Crystal & Space group & Theory & Result \\
\hline
intermetallic La8RuAu2 & C2/m, monoclinic & DFT-r2SCAN & La 5d partial density of states at the Fermi level per eV per La atom 0.96; La 4f partial density of states at the Fermi level per eV per La atom 0.10; Ru 4d partial density of states at the Fermi level per eV per Ru atom 0.37; Au 5d partial density of states at the Fermi level per eV per Au atom 0.066 \\
intermetallic Cs3ZnSn4 & Pmmn, orthorhombic & DFT-r2SCAN & Zn 3d partial density of states at the Fermi level per eV per Zn atom 0.005; Sn 5s partial density of states at the Fermi level per eV per Sn atom 0.009; Sn 5p partial density of states at the Fermi level per eV per Sn atom 0.48 \\
intermetallic HfZrCr4 & F222, orthorhombic & DFT-r2SCAN & Hf 5d partial density of states at the Fermi level per eV per Hf atom 0.48; Zr 4d partial density of states at the Fermi level per eV per Zr atom 0.45; Cr 3d partial density of states at the Fermi level per eV per Cr atom 0.38 \\
SmYbSe3 (samarium ytterbium selenide) & Cmcm, orthorhombic & r2SCAN+rVV10 & Sm 5d partial density of states at the Fermi level per eV per Sm atom 0.017; Yb 5d partial density of states at the Fermi level per eV per Yb atom 0.021; Yb 4f partial density of states at the Fermi level per eV per Yb atom 1.26; Se 4p partial density of states at the Fermi level per eV per Se atom 0.12 \\
intermetallic ScNiRhIr & Pmmm, orthorhombic & DFT-r2SCAN & Sc 3d partial density of states at the Fermi level per eV per Sc atom 0.41; Ni 3d partial density of states at the Fermi level per eV per Ni atom 0.81; Rh 4d partial density of states at the Fermi level per eV per Rh atom 0.91; Ir 5d partial density of states at the Fermi level per eV per Ir atom 0.90 \\
MgPt2P (magnesium platinum phosphide) & Pnma, orthorhombic & DFT-r2SCAN & Pt 5d partial density of states at the Fermi level per eV per Pt atom 0.17; P 3p partial density of states at the Fermi level per eV per P atom 0.25 \\
intermetallic CaNi4Ga & Cmmm, orthorhombic & DFT-r2SCAN & Ca 3d partial density of states at the Fermi level per eV per Ca atom 0.13; Ni 3d partial density of states at the Fermi level per eV per Ni atom 0.78; Ga 4s partial density of states at the Fermi level per eV per Ga atom 0.072; Ga 4p partial density of states at the Fermi level per eV per Ga atom 0.23 \\
Ni2VS4 & Imma & DFT-r2SCAN & Ni 3d partial density of states at the Fermi level per eV per Ni atom 0.35; V 3d partial density of states at the Fermi level per eV per V atom 0.59; S 3p partial density of states at the Fermi level per eV per S atom 0.18 \\
intermetallic Y3Mg3AgAl2 & P-62m, hexagonal & DFT-r2SCAN & Y 4d partial density of states at the Fermi level per eV per Y atom 0.71; Ag 4d partial density of states at the Fermi level per eV per Ag atom 0.022; Al 3p partial density of states at the Fermi level per eV per Al atom 0.38 \\
SrGaSi (strontium gallium silicide) & P63/mmc, hexagonal & DFT-r2SCAN & Sr 4d partial density of states at the Fermi level per eV per Sr atom 0.52; Ga 4s partial density of states at the Fermi level per eV per Ga atom 0.025; Ga 4p partial density of states at the Fermi level per eV per Ga atom 0.24; Si 3p partial density of states at the Fermi level per eV per Si atom 0.16 \\
NiRuIr2 & P4/mmm & DFT-r2SCAN & Ni 3d partial density of states at the Fermi level per eV per Ni atom 1.59; Ru 4d partial density of states at the Fermi level per eV per Ru atom 0.95; Ir 5d partial density of states at the Fermi level per eV per Ir atom 0.94 \\
CaRh3As2 (calcium rhodium arsenide) & C2/m, monoclinic & DFT-r2SCAN & Ca 3d partial density of states at the Fermi level per eV per Ca atom 0.16; Rh 4d partial density of states at the Fermi level per eV per Rh atom 0.47; As 4s partial density of states at the Fermi level per eV per As atom 0.019; As 4p partial density of states at the Fermi level per eV per As atom 0.25 \\